[TASK] N vacancy close to the interface between SiO₂ and the underlying Si₃N₄, 1.1 Å into the a-SiO₂ from interface 1 (remark: one site in one model; the defect moves or rebonds away from this site; its rebonding leaves an atom further out short of a bond; the same calculation in HSE06 missed its lab check): +1/0 trap level above the valence band edge of amorphous Si₃N₄ = 1.49 eV, 0/-1 trap level above the valence band edge of amorphous Si₃N₄ = 2.76 eV